First-principles data

Calculations on N_C (site 6 of 6) in trigonal SnSi5C6 (P3m1, trigonal) (on 1 of 24 sublattice sites) with DFT (LDA) yield a substitution energy of -0.75 eV.
With DFT-PBE, we obtain for C substituting for N (site 1 of 2) in beta-Si3N4 (P63/m) (1 in 16) (remark: doubtful: it includes the strain energy of another functional's geometry) a substitution energy of 3.31 eV.